First-principles data

## CuInNi₂ in I4/mmm
SevenNet-0 (machine-learned potential) results
G_VRH: 34.60 GPa
Hill Young's modulus EH: 96.61 GPa
elastic modulus C11: 190.7 GPa
elastic modulus C12: 125.9 GPa
elastic modulus C13: 147.2 GPa
elastic modulus C33: 171.6 GPa

## ordered BeTe₀.₇₅Se₀.₂₅ in Amm2
PET-OMAD-S (machine-learned potential) results
volume: 21.8 Å3/atom

## CaCu₂Pt₃ in P6/mmm
AM05 results
theoretical bandgap energy: 0.00 eV

## CSiTa₂ in Pmn2₁
r²SCAN+SOC results
D(E) averaged from about 0.2 eV below to about 0.2 eV above EF: 0.304 states/eV per atom